At the WC level, Ca3Hf3Sn2C2 (P-4m2) (remark: doubtful: it includes the strain energy of another functional's geometry) shows a formation enthalpy of -0.38 eV atom⁻¹.
According to PBE, tetragonal hafnium oxide (+1.5% biaxial strain in the (001) plane, other dimensions held) has a calculated min. direct gap of 4.543 eV. Experiment gives unstrained HfO2 (phase not stated) a smallest direct gap of 5.9 eV.
According to LDA, Cu4In3ScO8 (C2/m, monoclinic) (remark: doubtful) has a direction-averaged hole mass mh (harmonic mean) of 3.930 mₑ.
At the LDA level, NbSnS3Se (P3m1, trigonal) (remark: doubtful: it includes the strain energy of another functional's geometry) shows a formation enthalpy of -0.64 eV atom⁻¹.
According to MACE-MPA-0 (machine-learned potential), SrMnCoAs2 (I-4m2) (remark: without LO-TO splitting) has an ω_max(Γ) of 250 1/cm.
According to r2SCAN, a 2D form of zirconium pentatelluride (ZrTe5) (+0.8% biaxial strain in its plane) has a mean NN distance of 2.892 angstrom, a z_max − z_min of the atomic positions of 5.417 angstrom, a shortest Zr–neighbor distance in the first coordination shell of 2.982 angstrom and a longest center-to-vertex distance in the Zr coordination polyhedron of 3.013 angstrom.
At the GFN1-xTB (tight binding) level, zinc-blende Si0.5Ge0.5 (F-43m, cubic) shows a shear modulus (VRH average) of 39.22 GPa, a VRH-averaged elastic modulus E of 100.5 GPa, a second-order elastic constant C11 of 114.5 GPa, a second-order elastic constant C12 of 57.29 GPa and a second-order elastic constant C44 of 48.45 GPa.
According to r2SCAN, Mg4Ta2S9 (P-3c1, trigonal) has a calculated min. direct gap of 1.375 eV.